According to PBEsol on HSE06 geometries, a Si vacancy (charge 0; 4.8 Å into the Si from the interface; nearest its centre are Si at 2.0 Å, Si at 2.0 Å and Si at 2.0 Å) in a stack of SiO₂ on (001) silicon (model 3) (remark: atoms' shifts narrowly missed their lab check; one small model of the interface) has a defect-induced initial-state ΔEB(Si 2p) for one atom at a distance of 3.7 Å from the defect center of -0.09 eV, a defect-induced Si 2p XPS binding energy shift in the initial-state approximation for the one atom of the lower-valued of 2 types located 3.8 Å from the center of the defect of -0.12 eV, a mean initial-state Si 2p core-level shift (CLS) in binding energy due to the defect for 2 atoms at 3.8 Å from its centre (higher in value of 2 inequivalent sets there) of -0.04 eV, a defect-induced initial-state Si 2p binding-energy shift averaged over 2 atoms 3.9 Å from the defect center (lower-valued of 2 site types at that distance) of -0.16 eV, a mean initial-state Si 2p core-level shift (CLS) in binding energy due to the defect for 2 atoms at 3.9 Å from its centre (higher in value of 2 inequivalent sets there) of -0.03 eV and a defect-induced initial-state ΔEB(Si 2p) for one atom at a distance of 4.3 Å from the defect center of -0.04 eV.